Calculations on chalcopyrite magnesium germanium arsenide with Slack's formula on r2SCAN's elastic constants yield a κ_lat at 300 K from Slack's equation of 4.4 W m⁻¹ K⁻¹.
With Slack's formula on r2SCAN+rVV10's elastic constants, we obtain for CdHg2Te2S in Cmc21 a κ_lat at 300 K from Slack's equation of 0.461 W m⁻¹ K⁻¹.